Within ωB97M-V//ωB97X-D3(BJ), the gas-phase dissociative electron attachment e⁻ + GaCl2(NHtBu) → GaCl(NHtBu)⁻ + Cl (remark: not checked against measurements) is found to have a 0 K thermochemical threshold energy of 1.98 eV. Within ωB97X-D3(BJ), gaseous W(SiHCl2)F5 is found to have a total dipole moment of 1.29 D. Within r²SCAN+rVV10, an antiparallel bilayer of MoSi2N4 sliding from AbBcBbA BaAcAaB to AbBcBbA CbBaBbC stacking (sites lettered from the bottom, anions in capitals) is found to have a lattice constant set equal to that of the freestanding monolayer of 2.891 Å. an O vacancy near the interface of amorphous HfO2 on amorphous SiO2 (0.3 Å into the amorphous HfO2 from interface 1, total charge +1, reaction: H in the O vacancy → the vacancy + H on a nearby anion) was studied in DFT (r2SCAN) (remark: one path at one site in one model; not checked against measurements), where its energy barrier from the initial state to the transition state equals 2.17 eV.